DFT results

Formula & System & Theory & Result \\
\hline
gas-phase reaction Hf(CH3O)(MeCp)2(CH3) + Si(NH2)4 → Hf(CH3O)(MeCp)(CH3)(NH2) + Si(NH2)3(cyclo[C(CH3)CHCHCHCH]) & second reactant: a molecular model of an amino group; surface modeled: silicon nitride & ωB97X-D3(BJ) & Hf-N distance (new bond in the first product) 2.05 Å; Hf-N Mayer bond order (new bond in the first product) 1.11; Hirshfeld charge on the Hf in the first product 0.65 e; Si-C distance (new bond in the second product) 1.92 Å; Si-C Mayer bond order (new bond in the second product) 0.86; Hirshfeld charge on the Si in the second product 0.45 e \\
reactant complex of the gas-phase silylation Hf(N(CH3)2)4 + SiH2Cl2 → Hf(N(CH3)2)3(SiHCl2) + HN(CH3)2 & singlet & ωB97X-D3(BJ) & Hf-N distance (bond that the reaction breaks) 2.24 Å; Hf-N Mayer bond order (bond that the reaction breaks) 0.52; H-Si distance (bond that the reaction breaks) 1.48 Å; H-Si Mayer bond order (bond that the reaction breaks) 0.94; Hf-Si distance (bond that the reaction forms) 3.36 Å; Hf-Si Mayer bond order (bond that the reaction forms) 0.04 \\
an intermediate of the gas-phase ligand exchange Hf(N(CH3)2)4 + BCl3 → Hf(N(CH3)2)3Cl + BCl2N(CH3)2 & singlet, with both the old and the new bonds & ωB97X-D3(BJ) & Hf-N distance (bond that the reaction breaks) 2.36 Å; Hf-N Mayer bond order (bond that the reaction breaks) 0.38; B-Cl distance (bond that the reaction breaks) 1.90 Å; B-Cl Mayer bond order (bond that the reaction breaks) 0.96; Hf-Cl distance (bond that the reaction forms) 2.81 Å; Hf-Cl Mayer bond order (bond that the reaction forms) 0.32 \\